Computed values

Within DFT (r2SCAN), ZrMo2SiC4 (P3m1) is found to have a unit-cell parameter a of 3.429 Å, a c-axis lattice parameter of 10.13 Å, a ρ_calc of 5.783 g cm⁻³, a nearest-neighbor distance averaged over all atoms of 1.984 Å, a distance from silicon to the closest atom in its first coordination shell of 1.859 Å and a longest Si bond length in the first coordination shell of 2.040 Å.
Within DFT (PBEsol), In4SbPBi2 (I-4) (+1% biaxial strain in the (001) plane) is found to have a V/N of 34 Å³/atom.
Within rVV10, ordered Zr0.25Ti0.75S1.75Se0.25 (P3m1) is found to have a frequency of the lowest Γ-point optical mode (negative values denote imaginary frequencies) of 21.87 cm⁻¹.
Within DFT (r2SCAN), LaGaOTe2 (Pca2_1) is found to have a ΔH_f of -1.8 eV/atom.